With PBEsol, we obtain for Ru5HfN6 (P-6m2) a density of states within about 0.4 eV of the Fermi level of 0.496 states/eV per atom.

Calculations on ordered Mg0.5Cd0.5Te (Pmn2_1) with LDA (remark: doubtful: it includes the strain energy of another functional's geometry) yield an energy of formation of -0.56 eV/atom.

Calculations on Fe4Pt3Pd (Cmmm) (+1% biaxial strain in the (010) plane) with PBE yield a net moment of 1.65 μB/atom.

With RPBE, we obtain for TaVO4 (P21/c) an energy of formation of -2.61 eV/atom.

Calculations on AuAgClBr (P3m1) with PET-OMat-S (machine-learned potential) yield a volume of 29.4 Å³/atom.

With GFN1-xTB (tight binding), we obtain for ordered Sn0.1Si0.4Ge0.5 (Imm2) (under +1.5% shear between [001] and [100]) a calculated band gap of 0.28 eV.

With rigid-ion Morse (force field), we obtain for Ba2SrTi3O9 (P4mm) (-2.4% biaxial strain in the (001) plane) (remark: doubtful) a volume of 12.3 Å³/atom.

With PBEsol, we obtain for Co3Mn3Si2 (P-4m2) a density of states within about 0.2 eV of the Fermi level of 1.044 states/eV per atom, a spin polarisation near the Fermi level of -29.27 % and a largest spin moment on one atom of 2.226 μB.